Computed values

Q: What does DFT (r2SCAN) give for VCa3N3 in Cmcm, #63?
A: The Frohlich constant for electrons is 1.45, the binding energy of the electron polaron is 75 meV, the conduction-band polaron mass is 1.3 m_e and the mean LO phonon frequency ωLO is 51 meV.